Simulation summary

rhombohedral Y8Sn3AsTe4 (R-3m) / r2SCAN+rVV10 / Y 4d orbital occupancy per atom: 2.0 / Sn 5s orbital occupancy per atom: 1.3 / DOS-weighted average of E − EF over occupied Sn 5s states: -7.37 eV / Sn 5p orbital occupancy per atom: 3.3 / DOS-weighted average of E − EF over occupied Sn 5p states: -1.69 eV / As 4s orbital occupancy per atom: 1.5
Ca4FeO5 (C2/m) / r2SCAN+U / Fe 3d orbital occupancy per atom: 6.2 / occupied Fe 3d band centre relative to the VBM: -3.36 eV / O 2p orbital occupancy per atom: 5.4 / occupied O 2p band centre relative to the VBM: -2.48 eV
Pd5Cu4Ga (P4/mmm) / r2SCAN meta-GGA / Ga 4p orbital occupancy per atom: 2.2 / DOS-weighted average of E − EF over occupied Ga 4p states: -4.39 eV
HfGa2Ge (I4/mmm) / r2SCAN meta-GGA / Hf 5d orbital occupancy per atom: 3.3 / DOS-weighted average of E − EF over occupied Hf 5d states: -3.25 eV / Ga 4s orbital occupancy per atom: 1.0 / DOS-weighted average of E − EF over occupied Ga 4s states: -6.90 eV / Ga 4p orbital occupancy per atom: 2.1 / DOS-weighted average of E − EF over occupied Ga 4p states: -4.47 eV
Zr2Pd2GaSb (I-42d) / r2SCAN meta-GGA / Zr 4d orbital occupancy per atom: 2.9 / occupied Zr 4d band centre relative to the VBM: -2.08 eV / Pd 4d orbital occupancy per atom: 9.1 / occupied Pd 4d band centre relative to the VBM: -3.93 eV / Ga 4s orbital occupancy per atom: 1.2 / occupied Ga 4s band centre relative to the VBM: -6.08 eV
trigonal CePdI6 (P-31m) / r2SCAN+rVV10 / Ce 5d orbital occupancy per atom: 2.2 / Ce 4f orbital occupancy per atom: 1.1 / occupied Ce 4f band centre relative to the VBM: -0.95 eV / Pd 4d orbital occupancy per atom: 9.0 / occupied Pd 4d band centre relative to the VBM: -2.83 eV / I 5p orbital occupancy per atom: 5.1
tetragonal Cs2Rb4Au2O (I4/mmm) / r2SCAN meta-GGA / O 2p orbital occupancy per atom: 5.4 / DOS-weighted average of E − EF over occupied O 2p states: -2.42 eV
orthorhombic La2GeTe (Pmmn) / r2SCAN+rVV10 / La 5d orbital occupancy per atom: 2.0 / La 4f orbital occupancy per atom: 0.1 / DOS-weighted average of E − EF over occupied La 4f states: -1.25 eV / Ge 4s orbital occupancy per atom: 1.4 / DOS-weighted average of E − EF over occupied Ge 4s states: -7.04 eV / Ge 4p orbital occupancy per atom: 3.1
hexagonal WAl5 (P6_322) / r2SCAN meta-GGA / W 5d orbital occupancy per atom: 5.5 / DOS-weighted average of E − EF over occupied W 5d states: -2.37 eV / Al 3p orbital occupancy per atom: 2.1 / DOS-weighted average of E − EF over occupied Al 3p states: -4.55 eV
monoclinic Rb2KUF6 (P2_1/c) / r2SCAN+U / U 5f orbital occupancy per atom: 3.3 / occupied U 5f band centre relative to the VBM: -0.10 eV / F 2p orbital occupancy per atom: 5.6 / occupied F 2p band centre relative to the VBM: -6.54 eV
hexagonal Sc6Fe5Al7 (P6_3/mcm) / r2SCAN meta-GGA / Sc 3d orbital occupancy per atom: 1.8 / DOS-weighted average of E − EF over occupied Sc 3d states: -1.62 eV / Fe 3d orbital occupancy per atom: 6.8 / DOS-weighted average of E − EF over occupied Fe 3d states: -2.39 eV / Al 3p orbital occupancy per atom: 2.7 / DOS-weighted average of E − EF over occupied Al 3p states: -2.86 eV
Sr3ScCrO6 (R-3c) / r2SCAN+U / Sc 3d orbital occupancy per atom: 1.3 / occupied Sc 3d band centre relative to the VBM: -2.92 eV / Cr 3d orbital occupancy per atom: 4.1 / occupied Cr 3d band centre relative to the VBM: -1.98 eV / O 2p orbital occupancy per atom: 5.2 / occupied O 2p band centre relative to the VBM: -2.52 eV
rhombohedral Y3Mg2VS8 (R-3m) / r2SCAN meta-GGA / Y 4d orbital occupancy per atom: 1.7 / V 3d orbital occupancy per atom: 3.5 / occupied V 3d band centre relative to the VBM: -1.53 eV / S 3p orbital occupancy per atom: 4.9 / occupied S 3p band centre relative to the VBM: -2.27 eV
cubic La4Pd12Cu (Im-3m) / r2SCAN meta-GGA / La 5d orbital occupancy per atom: 2.1 / DOS-weighted average of E − EF over occupied La 5d states: -3.07 eV / La 4f orbital occupancy per atom: 0.2 / DOS-weighted average of E − EF over occupied La 4f states: -2.57 eV / Pd 4d orbital occupancy per atom: 9.3 / DOS-weighted average of E − EF over occupied Pd 4d states: -2.93 eV
orthorhombic NdNiGe2 (Cmcm) / r2SCAN meta-GGA / Ge 4p orbital occupancy per atom: 2.9 / DOS-weighted average of E − EF over occupied Ge 4p states: -3.31 eV
rhombohedral FeGa(BO3)2 (R-3) / r2SCAN+U / Fe 3d orbital occupancy per atom: 5.6 / occupied Fe 3d band centre relative to the VBM: -5.91 eV / Ga 4s orbital occupancy per atom: 0.5 / occupied Ga 4s band centre relative to the VBM: -6.75 eV / Ga 4p orbital occupancy per atom: 0.8 / occupied Ga 4p band centre relative to the VBM: -4.71 eV
orthorhombic Ba3Sr (Cmcm) / r2SCAN meta-GGA / Ba 5p orbital occupancy per atom: 6.0 / DOS-weighted average of E − EF over occupied Ba 5p states: -14.66 eV
monoclinic CuUO4 (P2_1/c) / r2SCAN+U / O 2p orbital occupancy per atom: 4.6 / occupied O 2p band centre relative to the VBM: -2.59 eV
orthorhombic LiZn(CO3)(OH) (Pmn2_1) / r2SCAN meta-GGA / O 2p orbital occupancy per atom: 5.0 / occupied O 2p band centre relative to the VBM: -3.26 eV
orthorhombic SrPdZn4 (Pmma) / r2SCAN meta-GGA / Pd 4d orbital occupancy per atom: 9.6 / DOS-weighted average of E − EF over occupied Pd 4d states: -3.50 eV / Zn 3d orbital occupancy per atom: 10 / DOS-weighted average of E − EF over occupied Zn 3d states: -7.42 eV
BaSbSe2F (P4/nmm) / r2SCAN+rVV10 / Se 4p orbital occupancy per atom: 4.7 / occupied Se 4p band centre relative to the VBM: -2.16 eV / F 2p orbital occupancy per atom: 5.7 / occupied F 2p band centre relative to the VBM: -4.78 eV
trigonal Li2IBr (P3m1) / r2SCAN+rVV10 / I 5p orbital occupancy per atom: 5.7 / occupied I 5p band centre relative to the VBM: -1.04 eV / Br 4p orbital occupancy per atom: 5.7 / occupied Br 4p band centre relative to the VBM: -1.95 eV
orthorhombic Sr2Zn2In (Cmmm) / r2SCAN meta-GGA / Zn 3d orbital occupancy per atom: 10 / DOS-weighted average of E − EF over occupied Zn 3d states: -7.42 eV / In 5s orbital occupancy per atom: 1.7 / DOS-weighted average of E − EF over occupied In 5s states: -5.12 eV / In 5p orbital occupancy per atom: 3.1 / DOS-weighted average of E − EF over occupied In 5p states: -1.26 eV
monoclinic AgBiO3 (C2/m) / r2SCAN meta-GGA / Ag 4d orbital occupancy per atom: 9.8 / DOS-weighted average of E − EF over occupied Ag 4d states: -1.72 eV / Bi 6s orbital occupancy per atom: 1.1 / DOS-weighted average of E − EF over occupied Bi 6s states: -9.64 eV / Bi 6p orbital occupancy per atom: 1.1 / DOS-weighted average of E − EF over occupied Bi 6p states: -4.82 eV